{"compound": "4H-SiC", "system": "oxygen interstitial neighboring a silicon antisite on the carbon site, on the hexagonal site of C, net spin 0 μB at charge +2 and 1 μB at charge +1, in a metastable form at charge +1", "method": "HSE06 + one-dimensional multiphonon theory", "remark": "one charge is never the lowest (negative U); depends on where the coupling is taken; such values missed their lab check badly, and real capture can be far faster", "direct NMP hole capture cross section, 300 K, charge state +1 [cm²]": 7.8e-18, "direct NMP hole capture cross section, 150 K, charge state +1 [cm²]": 9.1e-19, "direct NMP hole capture cross section, 450 K, charge state +1 [cm²]": 2.5e-17, "direct multiphonon rate coefficient for hole capture at T = 300 K into the defect with initial charge q = +1 [cm³/s]": 7.2e-11, "local Arrhenius activation energy of the cross-section for capturing a hole at charge +1, near 300 K [eV]": 0.08}
{"compound": "theta-Al2O3", "system": "nitrogen substitutional on oxygen, on the O site with 4 Al neighbours at a mean 1.93 Å, net spin 1 μB at charge 0 and 0 μB at charge -1, in a metastable form at charge 0", "method": "r²SCAN + one-dimensional multiphonon theory with HSE06 coupling", "remark": "from an extrapolated curve; near or past the s-wave limit, so it only shows fast capture; such values missed their lab check badly, and real capture can be far faster", "direct NMP hole capture cross section, 300 K, charge state -1 [cm²]": 3.3e-13}
{"compound": "m-HfO2", "system": "native oxygen interstitial neighboring a hydrogen interstitial, net spin 1 μB at charge 0 and 0 μB at charge -1", "method": "HSE06 + one-dimensional multiphonon theory", "remark": "one charge is never the lowest (negative U); such values missed their lab check badly, and real capture can be far faster", "σn (direct multiphonon, 300 K, q = 0) [cm²]": 2.4e-24, "σn (direct multiphonon, 450 K, q = 0) [cm²]": 1e-22, "direct multiphonon rate coefficient for electron capture at T = 300 K into the defect with initial charge q = 0 [cm³/s]": 2.3e-17, "Ea of the electron capture cross section around 300 K, defect initially in charge state 0 [eV]": 0.23}